First-principles data

With PBEsol, we obtain for V₂TiB₆ [R3̄m, #166] a bulk modulus B of 287 GPa.